Computed values

CoAu3Cu (C2/c) / DFT-HSE06 (remark: not the ground state) / calculated bandgap 0.00 eV
antiperovskite Sr3SnO (Pm-3m), (001)-plane biaxial strain: -1% / DFT-r2SCAN / energy relative to the unstrained structure 1.985 meV atom⁻¹ / mean biaxial stress (tension positive) -1.076 GPa
Cu2PbSnSeTe3 (Ama2) / PBEsol0 / calculated bandgap 1.55 eV
PtZn7Cd (Fmm2) / DFT-PBEsol / bulk modulus K 107 GPa
C20H10N4S2 (P-1), external pressure of 1 GPa / HSE06+D3(BJ) (remark: doubtful: the cell isn't fully relaxed) / calculated bandgap 1.08 eV
Mo2WMn6Si3 (C2/m) / SevenNet-l3i5 (machine-learned potential) / formation energy per atom -0.25 eV per atom
Zr8NiPdGa2 (P422) / DFT-r2SCAN / formation energy per atom -0.45 eV per atom
Sr2CaAl7 (P-4m2) / DFT (LDA) (remark: doubtful: it includes the strain energy of another functional's geometry) / formation energy per atom -0.20 eV per atom